Simulation summary

compound	system	theory	remark	O-Mo bond length (min) [angstrom]	maximum O–Mo bond length [angstrom]	d(O–Mo_ads) [angstrom]
half-monolayer (2×1) phase of O in triply coordinated sites on Mo(110)	surface O atom (bonded to 3 Mo, and to Mo of the adsorbate; 0.1 Å above the adsorbate-free surface's top heavy atom) beside reacted MoF6 (split into F4Mo (on Mo and O) and 2 × F (on Mo)), coverage = 0.89/nm2	r²SCAN+rVV10	other products may be lower	2.06	2.12	2.13